Formula	System	Functional	Remark	Phonon frequency at the scattering resonance [THz]
3C-SiC	La_C center, relaxed off-site La configuration, +3 charge state	HSE06 (partly with r2SCAN force constants) + T-matrix	not checked against measurements; the defect's scattering is probably a little low; a weak resonance can come from the cell's size; from a small supercell, whose images affect the defect strongly	2.9